Calculated properties

## SiH4 on the clean C(100) (2×1) surface, dimers symmetric, coverage 0.99 × 10¹⁴ cm⁻², molecular state
r2SCAN+rVV10 results
remark: a lower magnetic state wasn't used; at best metastable, as a reacted form is lower in r2SCAN+rVV10
shortest nonbonded distance from adsorbate Si to surface C: 3.46 Å
largest change in Si-H bond length on adsorption: 0.003 Å